Computed values

1. monoclinic Ga3NPAs (Cm), S_{As} center (site 1 of 2), 1 in 6: DFT (r2SCAN) ΔE_sub -0.24 eV
2. rhombohedral Sn2AsTe(11-20) surface (R3m), 8.2 Å film: DFT (PBEsol) DOS within ~0.2 eV of EF 0.371 states/eV per atom
3. orthorhombic Ta2TiNb3Mo10 (Amm2): DFT (r2SCAN) DOS within ~0.4 eV of EF 0.645 states/eV per atom, mixing enthalpy with respect to I4/mmm TaNb2Mo5 and I4/mmm TaTi2Mo5 -6.284 meV atom⁻¹
4. tetragonal Hf4RuZn3(110) surface (P4/mmm), 9.2 Å film: DFT (r2SCAN) surface formation energy 1.94 J m-2
5. orthorhombic Mg2Au (Pnma), neutral Au_{Mg} center (site 2 of 2), 24-atom cell, Au-rich: DFT (r2SCAN) formation energy -0.85 eV
6. LaIrSn3 (I4mm), (100) surface, 4.8 Å film: r2SCAN+SOC DOS within ~0.2 eV of EF 0.762 states/eV per atom
7. L12 Fe3Ga (Pm-3m), Si substituting for Fe, 1 in 24: hybrid DFT (HSE06) (remark: doubtful: the cells may differ in a second way, such as a distortion that only some of them made, so their differences needn't come from the stated change) DOS within ~0.4 eV of EF 0.352 states/eV per atom, electron spin polarization in an energy window around EF -34.70 %, net magnetic moment of the simulation cell (spin only) 65.64 μB, maximum site-projected spin moment 3.156 μB
8. InAlPSb (P2221): DFT (r2SCAN) E_f -0.34 eV/atom
9. SrLaRh2N2 (P-4m2), neutral Sr vacancy, 24-atom cell: DFT (PBEsol) (remark: doubtful) DOS within ~0.4 eV of EF 0.413 states/eV per atom
10. trigonal LaAuAs (P3m1), neutral As_{Au} center, 27-atom cell, from the pure elements: hybrid DFT (HSE06) (remark: doubtful: it includes the strain energy of another functional's geometry) formation energy 0.02 eV
11. TaSnSSe3 (Pm): HSE06+D3(BJ) (remark: doubtful: it includes the strain energy of another functional's geometry) E_f -0.67 eV/atom
12. brownmillerite Ca2Al2O5, Zr_{Ca} center, 1 in 8: DFT (r2SCAN) net magnetic moment of the simulation cell (spin only) 2 μB, maximum site-projected spin moment 0.712 μB